fcc In; RPA@r2SCAN; E − E(I4/mmm) -1.11 meV atom⁻¹
TaMo6 in Fmmm; WC (remark: doubtful: it includes the strain energy of another functional's geometry); E − E(I4/mmm) 31.42 meV atom⁻¹
Ag3Pt in Pm-3m; WC (remark: doubtful: it includes the strain energy of another functional's geometry); E − E(I4/mmm) -5.16 meV atom⁻¹
Au2La3 in P4/mbm; AM05 (remark: doubtful: it includes the strain energy of another functional's geometry); E − E(I4/mmm) -27.96 meV atom⁻¹
HgF in P63mc; r2SCAN+D4 (remark: doubtful: it includes the strain energy of another functional's geometry); E − E(I4/mmm) 351.3 meV atom⁻¹
CuZrMg2 in P4/mmm; LAK (remark: doubtful: it includes the strain energy of another functional's geometry); E − E(I4/mmm) 91.11 meV atom⁻¹
Ge2Si in I4/mmm, started as MoSi2 type; PET-MAD-S 1.6 (machine-learned potential) (remark: doubtful); E − E(I4/mmm) 35.84 meV atom⁻¹
Al3Rh2 in P-3m1; PET-OMAD-S (machine-learned potential); E − E(I4/mmm) 55.22 meV atom⁻¹
Ir3Au in P4/mmm; r2SCAN meta-GGA (remark: doubtful); E − E(I4/mmm) -145.5 meV atom⁻¹
Cu8Ag in R-3; DFT-LDA (remark: doubtful: it includes the strain energy of another functional's geometry); E − E(I4/mmm) 14.35 meV atom⁻¹
Ni2CaSb2 in P4/nmm; r2SCAN-L (remark: doubtful: it includes the strain energy of another functional's geometry); E − E(I4/mmm) -23.89 meV atom⁻¹
Ag7Ni2 in I4/mmm, started as Immm; EAM (force field); E − E(I4/mmm) -33.41 meV atom⁻¹